DFT results

formula, space group, case, theory, remark, log10 of the equilibrium concentration per lattice site at 400 °C (stoichiometric crystal), log10 of the equilibrium concentration per lattice site at 400 °C (0.2 at.% excess Si), log10 of the equilibrium concentration per lattice site at 400 °C (0.2 at.% excess Zr)
Zr₂Si, I4/mcm, "Si interstitial, in an open site, not as a dumbbell, lowest such form found", PBEsol + dilute-defect thermodynamics with r2SCAN vibrations, not checked against measurements, -27.5, -17.6, -39.2